crystal; symmetry; system; method; remark; electron affinity [eV]
SnGe₂(100) surface; C2/m, #12; 9.0 Å film, hydrogen-capped; HSE; doubtful: this k-mesh is coarse for a metal; 3.81
In₃Ga₃S₂Te₄; Cm, #8; free-standing 2D crystal, 1 layer; r²SCAN+D3(BJ); -; 3.95
ordered Hg₀.₅Zn₀.₅Se₀.₅Te₀.₅(010) surface; Pmn2₁, #31; 8.7 Å film; r²SCAN; -; 3.91
InSb3Se6; P21/m; (010) surface, 4.1 Å film; r²SCAN; -; 3.79
RbAuSeS₂(001) surface; C2/c, #15; 13.7 Å film; r²SCAN; -; 3.15
ordered W₀.₅Mo₀.₅SSe; -; N_S (next to 2 Mo and 1 W) in a sheet, 1 in 12; GGA-PBEsol; doubtful; 4.79
ordered Cd₀.₅Hg₀.₅S₀.₂₅Se₀.₇₅(11-20) surface; P3m1, #156; 8.6 Å film; GGA-PBEsol; -; 4.54
NaICl₂(10-10) surface; P6₃/mmc, #194; 7.6 Å film; r²SCAN; -; 4.62
Sc2In3N5; R3m; (11-20) surface, 7.0 Å film; HSE; -; 3.18
LaCrF₆(001) surface; Fm-3m, #225; 4.2 Å film; GGA-PBEsol; -; 4.08
GeI2; P-3m1; sheet, 2 layers; r²SCAN+rVV10; -; 3.64
PuCl₃ (plutonium(III) chloride); P6₃/m, #176; (0001)-oriented surface, 4.2 Å film; LDA+U+SOC; -; 4.04
ordered Cd₀.₂Zn₀.₈O(100) surface; I-4, #82; 14.7 Å film; WC; -; 5.07
Pb2Sn2SeTe3; C2/m; (010) surface, 8.9 Å film; GGA-PBEsol; -; 3.94
BaCdO₂(001) surface; Pnma, #62; 11.9 Å film; GGA-PBEsol; -; 3.94
Pb₇S₂Se₂Te₃(110) surface; P-1, #2; 8.5 Å film; r²SCAN; -; 3.73